## amorphous Zn0.65In0.25Ga0.1O1.175
r2SCAN+rVV10 results
remark: a learned potential made the glass
harmonic vibrational heat capacity per unit mass at 500 K: 0.511 kJ/(kg K)
harmonic vibrational heat capacity per unit mass at 600 K: 0.525 kJ/(kg K)

## amorphous W79Ta21
DFT (r2SCAN) results
remark: a learned potential made the glass; some cells are partly ordered
harmonic vibrational heat capacity per unit mass at 100 K: 0.0996 kJ/(kg K)
harmonic vibrational heat capacity per unit mass at 150 K: 0.117 kJ/(kg K)
harmonic vibrational heat capacity per unit mass at 200 K: 0.125 kJ/(kg K)
harmonic vibrational heat capacity per unit mass at 250 K: 0.129 kJ/(kg K)
harmonic vibrational heat capacity per unit mass at room temperature: 0.131 kJ/(kg K)
harmonic vibrational heat capacity per unit mass at 400 K: 0.133 kJ/(kg K)

## amorphous Al0.62Y0.38O1.5
r2SCAN+rVV10 results
remark: a learned potential made the glass
density ρ: 4.03 g cm⁻³

## amorphous Hf0.59Zr0.41OxNy (N/(N+O) = 0.39)
r2SCAN+rVV10 results
remark: a learned potential made the glass
clamped-ion relative permittivity: 5.80
static permittivity ε_s: 25.4

## amorphous SiO2-B2O3-ZrO2 (22 mol% B2O3 and 13.4 mol% ZrO2, balance SiO2)
r2SCAN+rVV10 results
remark: a learned potential made the glass; the cells have voids; this method failed its lab check; its conductivities tend to be low
AF thermal conductivity at room temperature: 0.717 W/m·K
thermal diffusivity at room temperature: 0.411 mm²/s

## amorphous Sc2O3-doped HfO2 (19.8 mol% Sc2O3)
r2SCAN+rVV10 results
remark: a learned potential made the glass; this method failed its lab check; its conductivities tend to be low
AF thermal conductivity at room temperature: 0.874 W/m·K
thermal diffusivity at room temperature: 0.340 mm²/s

## amorphous In79Mg21 oxide
r2SCAN+rVV10 results
remark: a learned potential made the glass; this method failed its lab check; its conductivities tend to be low
κ_AF(100 K): 0.436 W/m·K
κ_AF(150 K): 0.584 W/m·K
κ_AF(200 K): 0.688 W/m·K
κ_AF(250 K): 0.760 W/m·K
κ_AF(400 K): 0.866 W/m·K
κ_AF(500 K): 0.897 W/m·K

## amorphous Zr0.1667Si0.1667O0.6667, Si-site Fe, mean over sites
hybrid DFT (HSE06) results
remark: this method failed its lab check; a learned potential made the glass; only 2 of 6 sites gave a value
effective correlation energy U for charge state 0: 0.63 eV
effective correlation energy U for charge state -2: 2.14 eV

## amorphous Ge17In12Te71
r2SCAN+rVV10 results
remark: a learned potential made the glass; its conductivities tend to be high
Cahill-Pohl minimum thermal conductivity at room temperature: 0.24 W/m·K
Cahill-Pohl minimum thermal conductivity at high temperature: 0.25 W/m·K
longitudinal acoustic (LA) sound velocity v_LA: 2.28 km/s
transverse elastic wave velocity: 1.22 km/s

## amorphous Al0.25Si0.125O0.625, Al-site Co, mean over sites
hybrid DFT (HSE06) results
remark: this method missed its lab check; a learned potential made the glass; HSE06 spreads holes too much in silica
vertical transition level (-2 → -1) relative to the valence band maximum: 3.93 eV
vertical defect level below E_c, charge state -2 to -1: 1.81 eV

## B16Co71Nb13 glass
DFT (r2SCAN) results
remark: a learned potential made the glass; this method failed its lab check
lattice thermal conductivity at room temperature: 0.88 W/m·K

## amorphous Al2O3-doped SiO2 (24.2 mol% Al2O3)
r2SCAN+rVV10 results
remark: a learned potential made the glass; this method failed its lab check; its conductivities tend to be low
κ_AF(100 K): 0.435 W/m·K
κ_AF(150 K): 0.618 W/m·K
κ_AF(200 K): 0.750 W/m·K
κ_AF(250 K): 0.846 W/m·K
κ_AF(400 K): 1.02 W/m·K
κ_AF(500 K): 1.08 W/m·K

## amorphous B68H27N5 at 1.881 g/cm³
r2SCAN+rVV10 results
remark: a learned potential made the glass; the alloy has partly unmixed
scalar pressure P: 2.5 GPa

## amorphous Ta2O5-SiO2-TiO2 (34.2 mol% Ta2O5 and 30.9 mol% TiO2, balance SiO2)
r2SCAN+rVV10 results
remark: a learned potential made the glass; this method failed its lab check; its conductivities tend to be low
κ_AF(100 K): 0.361 W/m·K
κ_AF(150 K): 0.489 W/m·K
κ_AF(200 K): 0.582 W/m·K
κ_AF(250 K): 0.652 W/m·K
κ_AF(400 K): 0.778 W/m·K
κ_AF(500 K): 0.822 W/m·K

## amorphous Si0.51Al0.49OxNy (N/(N+O) = 0.31)
r2SCAN+rVV10 results
remark: a learned potential made the glass
harmonic vibrational heat capacity per unit mass at 500 K: 0.986 kJ/(kg K)
harmonic vibrational heat capacity per unit mass at 600 K: 1.05 kJ/(kg K)

## amorphous Y0.4O0.6, Y-site Zn
hybrid DFT (HSE06) results
remark: this method failed its lab check; a learned potential made the glass
standard deviation of the (0/-1) charge transition level above the VBM across sites: 0.24 eV

## amorphous SnO2-HfO2-SiO2-WO3 (26 mol% HfO2, 12 mol% SiO2 and 8 mol% WO3, balance SnO2)
r2SCAN+rVV10 results
remark: a learned potential made the glass; this method failed its lab check; its conductivities tend to be low
κ_AF(600 K): 0.781 W/m·K

## amorphous SiO2-ZnO-Al2O3 (26.6 mol% ZnO and 6.4 mol% Al2O3, balance SiO2)
r2SCAN+rVV10 results
remark: a learned potential made the glass
average Born effective charge of Al: 2.67 e
average Born effective charge of O: -1.67 e
average Born effective charge of Si: 3.16 e
average Born effective charge of Zn: 2.01 e

## amorphous Ti0.3333O0.6667, Ti-site Cu
hybrid DFT (HSE06) results
remark: this method missed its lab check; a learned potential made the glass; often inside a band
σ[ε_vert(-2→-3) − E_VBM] over sites: 0.09 eV

## amorphous Ta2O5-BaO-TiO2-WO3 (25.7 mol% BaO, 23 mol% TiO2 and 16.2 mol% WO3, balance Ta2O5)
r2SCAN+rVV10 results
remark: a learned potential made the glass
harmonic vibrational heat capacity per unit mass at 500 K: 0.378 kJ/(kg K)
harmonic vibrational heat capacity per unit mass at 600 K: 0.392 kJ/(kg K)

## amorphous Al54Y24Si22 oxide
r2SCAN+rVV10 results
remark: a learned potential made the glass
density ρ: 3.46 g cm⁻³

## amorphous Al2O3-SiO2-HfO2-MgO (28.7 mol% HfO2, 19.8 mol% Al2O3 and 14.4 mol% MgO, balance SiO2)
r2SCAN+rVV10 results
remark: a learned potential made the glass
density ρ: 4.617 g cm⁻³
E-modulus: 110.434 GPa
cation coordination number (mean): 4.772
average distance between bonded atoms: 1.875 Å
ΔE_f: -3.230 eV per atom

## Co61Hf10Ti18Zr11 glass
DFT (r2SCAN) results
remark: a learned potential made the glass
density ρ: 8.634 g cm⁻³
mean coordination: 12.35
average distance between bonded atoms: 2.704 Å
ΔE_f: -0.107 eV per atom

## amorphous Zr0.67Sc0.21Hf0.12OxNy (N/(N+O) = 0.49)
DFT (r2SCAN) results
remark: a learned potential made the glass
ε(0): 29.988

## amorphous Cu55B16Zr16Co13
DFT (r2SCAN) results
remark: a learned potential made the glass
harmonic vibrational heat capacity per unit mass at 500 K: 0.404 kJ/(kg K)
harmonic vibrational heat capacity per unit mass at 600 K: 0.409 kJ/(kg K)

## amorphous As40Se26Te34
r2SCAN+rVV10 results
remark: a learned potential made the glass; its conductivities tend to be high
Cahill-Pohl minimum thermal conductivity at room temperature: 0.24 W/m·K
Cahill-Pohl minimum thermal conductivity at high temperature: 0.25 W/m·K
longitudinal acoustic (LA) sound velocity v_LA: 2.14 km/s
transverse elastic wave velocity: 1.11 km/s

## amorphous Si0.81Ba0.19OxNy (N/(N+O) = 0.77)
r2SCAN+rVV10 results
remark: a learned potential made the glass; this method failed its lab check; its conductivities tend to be low
κ_AF(600 K): 1.02 W/m·K

## amorphous H0.5B0.2N0.18C0.12 (mass density 1.810 g cm⁻³)
r2SCAN+rVV10 results
remark: a learned potential made the glass; the glass is under strong stress
scalar pressure P: 10.6 GPa

## amorphous Hf51Al29Ta20 oxide
r2SCAN+rVV10 results
remark: a learned potential made the glass
average Born effective charge of Al: 3.07 e
average Born effective charge of Hf: 4.89 e
average Born effective charge of O: -2.29 e
average Born effective charge of Ta: 5.44 e

## amorphous Hf60La40 oxynitride with 17% N
r2SCAN+rVV10 results
remark: a learned potential made the glass
harmonic vibrational heat capacity per unit mass at 100 K: 0.131 kJ/(kg K)
harmonic vibrational heat capacity per unit mass at 150 K: 0.187 kJ/(kg K)
harmonic vibrational heat capacity per unit mass at 200 K: 0.228 kJ/(kg K)
harmonic vibrational heat capacity per unit mass at 250 K: 0.258 kJ/(kg K)
harmonic vibrational heat capacity per unit mass at room temperature: 0.280 kJ/(kg K)
harmonic vibrational heat capacity per unit mass at 400 K: 0.306 kJ/(kg K)

## amorphous Si–N (50 at.% Si and 50 at.% N, mass density 3.029 g cm⁻³)
r2SCAN+rVV10 results
remark: a learned potential made the glass
Cahill-Pohl minimum thermal conductivity at room temperature: 1.6 W/m·K
Cahill-Pohl minimum thermal conductivity at high temperature: 2.4 W/m·K
longitudinal acoustic (LA) sound velocity v_LA: 10.0 km/s
transverse elastic wave velocity: 5.82 km/s

## amorphous Al2O3/Ta2O5/Y2O3-doped ZrO2 (9.9 mol% Al2O3, 8.6 mol% Ta2O5 and 4.9 mol% Y2O3)
DFT (r2SCAN) results
remark: a learned potential made the glass
ε(0): 20.068